First-principles data

MgGaB6 (Cmce) by r2SCAN+rVV10 => elastic shear modulus 123 GPa, tensile modulus 292 GPa
monoclinic RaMoO₄ (No. 14) by r2SCAN+U => elastic shear modulus 21 GPa, tensile modulus 53 GPa